Calculated properties

aqueous C2H6O7P2²⁻, singlet, protonated at alcohol O and phosphoryl O ×2; ligand, in any protonation state: 1-hydroxyethane-1,1-diphosphonate by ωB97M-V/SMD//B3LYP-D4 with no outer waters → HOMO energy -9.209 eV, ε_LUMO (orbital may be diffuse) 0.970 eV, solvation energy ΔE_solv in implicit solvent -886.7 kJ mol⁻¹, dipole moment μ about the centre of mass 12.96 D
aqueous species Ce(NH₂OH)(H₂O)₇³⁺, dodecahedral, doublet, ligand bound by 1 O on N, protonated at amine N; ligand, in any protonation state: hydroxylamine by ωB97M-V/SMD//B3LYP-D4 with no outer waters → HOMO energy -9.108 eV, ε_LUMO (orbital may be diffuse) 0.178 eV, solvation energy ΔE_solv in implicit solvent -1795.2 kJ mol⁻¹, dipole moment μ about the centre of mass 12.12 D
aqueous-phase [Co(NH₂OH)(OH)(H₂O)₄]+, octahedral, quartet, ligand bound by 1 amine N, protonated at O on N; ligand, in any protonation state: hydroxylamine by ωB97M-V/SMD//B3LYP-D4 with no outer waters → HOMO energy -9.373 eV, ε_LUMO (orbital may be diffuse) 0.514 eV, solvation energy ΔE_solv in implicit solvent -337.9 kJ mol⁻¹, dipole moment μ about the centre of mass 8.99 D
[Ni(S₂O₃)(H₂O)₅] in water, octahedral, triplet, ligand bound by 1 S; ligand, in any protonation state: thiosulfate by ωB97M-V/SMD//B3LYP-D4 with no outer waters → HOMO energy -8.632 eV, ε_LUMO (orbital may be diffuse) 0.485 eV, solvation energy ΔE_solv in implicit solvent -286.0 kJ mol⁻¹, dipole moment μ 26.90 D
[MoF₂(OH)₄]²⁻ dissolved in water, S = 1 state in an octahedral environment by ωB97M-V/SMD//B3LYP-D4 with no outer waters → HOMO energy -7.420 eV, ε_LUMO (orbital may be diffuse) 0.777 eV, solvation energy ΔE_solv in implicit solvent -915.2 kJ mol⁻¹, dipole moment μ about the centre of mass 6.61 D
[Sb(OH)₃] in water, trigonal pyramid, spin singlet by ωB97M-V/SMD//B3LYP-D4 with no outer waters → HOMO energy -9.893 eV, ε_LUMO (orbital may be diffuse) 0.822 eV, solvation energy ΔE_solv in implicit solvent -112.7 kJ mol⁻¹, dipole moment μ 8.41 D
[Cu(C₄H₃O₆)(H₂O)₃]⁻(aq), square pyramidal, doublet, ligand bound by 1 alcohol O and 1 carboxyl O, protonated at alcohol O; ligand, in any protonation state: L-tartrate by ωB97M-V/SMD//B3LYP-D4 with no outer waters → HOMO energy -8.877 eV, ε_LUMO (orbital may be diffuse) -0.110 eV, solvation energy ΔE_solv in implicit solvent -445.9 kJ mol⁻¹, dipole moment μ about the centre of mass 22.17 D
[Ru(C₄H₄NO₂)(H₂O)₅]2+ in water, octahedral, doublet, ligand bound by 1 amide N; ligand, in any protonation state: succinimidate by ωB97M-V/SMD//B3LYP-D4 with no outer waters → HOMO energy -9.856 eV, ε_LUMO (orbital may be diffuse) -1.448 eV, solvation energy ΔE_solv in implicit solvent -926.0 kJ mol⁻¹, dipole moment μ about the centre of mass 12.40 D
[Zn(C₄H₅NO₄)(H₂O)₃] in water, octahedral, singlet, ligand bound by 1 amine N and 2 carboxyl O; ligand, in any protonation state: L-aspartate by ωB97M-V/SMD//B3LYP-D4 with no outer waters → HOMO energy -9.757 eV, ε_LUMO (orbital may be diffuse) 0.478 eV, solvation energy ΔE_solv in implicit solvent -285.3 kJ mol⁻¹, dipole moment μ 23.04 D
aqueous species Ga(C₃H₄N₂)₂(H₂O)₄³⁺, octahedral, singlet, ligand bound by 2 ring N, protonated at ring N ×2; ligand, in any protonation state: imidazole by ωB97M-V/SMD//B3LYP-D4 with no outer waters → HOMO energy -9.687 eV, ε_LUMO (orbital may be diffuse) 0.360 eV, solvation energy ΔE_solv in implicit solvent -1628.9 kJ mol⁻¹, dipole moment μ about the centre of mass 3.16 D
aqueous C3H7NO2, singlet, protonated at amine N; ligand, in any protonation state: β-alaninate by ωB97M-V/SMD//B3LYP-D4 with no outer waters → HOMO energy -9.791 eV, ε_LUMO (orbital may be diffuse) 1.087 eV, solvation energy ΔE_solv in implicit solvent -177.6 kJ mol⁻¹, dipole moment μ 16.39 D
doubly charged C₄H₄O₄ anion in the aqueous phase, singlet; ligand, in any protonation state: succinate by ωB97M-V/SMD//B3LYP-D4 with no outer waters → HOMO energy -9.354 eV, ε_LUMO (orbital may be diffuse) 1.169 eV, solvation energy ΔE_solv in implicit solvent -891.3 kJ mol⁻¹, dipole moment μ about the centre of mass 8.32 D
[MoO₂Cl₂(H₂O)₂] in water, distorted octahedral singlet complex by ωB97M-V/SMD//B3LYP-D4 with no outer waters → HOMO energy -11.043 eV, ε_LUMO (orbital may be diffuse) -1.066 eV, solvation energy ΔE_solv in implicit solvent -96.6 kJ mol⁻¹, dipole moment μ 10.95 D
[WO₂(C₆H₅O)(OH)(H₂O)₂] in water, distorted octahedral, singlet, ligand bound by 1 phenolic O; ligand, in any protonation state: phenolate by ωB97M-V/SMD//B3LYP-D4 with no outer waters → HOMO energy -8.694 eV, ε_LUMO (orbital may be diffuse) 0.689 eV, solvation energy ΔE_solv in implicit solvent -170.8 kJ mol⁻¹, dipole moment μ 15.31 D
[PbCl₂(H₂O)] in water, trigonal pyramid, spin singlet by ωB97M-V/SMD//B3LYP-D4 with no outer waters → HOMO energy -9.562 eV, ε_LUMO (orbital may be diffuse) 0.513 eV, solvation energy ΔE_solv in implicit solvent -146.4 kJ mol⁻¹, dipole moment μ 13.11 D
[Zr(NH₃)(OH)₂(H₂O)₅]2+ in water, spin singlet, dodecahedral coordination by ωB97M-V/SMD//B3LYP-D4 with no outer waters → HOMO energy -10.899 eV, ε_LUMO (orbital may be diffuse) 0.357 eV, solvation energy ΔE_solv in implicit solvent -957.7 kJ mol⁻¹, dipole moment μ about the centre of mass 13.72 D